Simulation summary

With r2SCAN meta-GGA, we obtain for Sn-Zn-O in the amorphous phase, cation composition Sn:Zn = 2:1 (remark: a learned potential made the glass; not checked against measurements) a mean Sn-O bond length of 2.084 Å, a mean Zn-O bond length of 2.039 Å, a mean coordination number of Sn of 5.83, a mean coordination number of Zn of 4.41 and a mean coordination number of O of 3.21.